DFT results

C at the coincidence boundary between Ru (0001) and trigonal α-quartz SiO2 (0001) terminated by O, areal solute density 1/0.82 nm⁻², commensurate 13:4 surface cells, θ = 13.9°, ε(SiO2) = -0.9%, -0.9%
functional: DFT-r2SCAN
remark: not checked against measurements; an idealized interface, with no sites tried inside the SiO2
minimum segregation energy over all sites, relative to an interstitial site in bulk Ru (negative if bound): -1.44 eV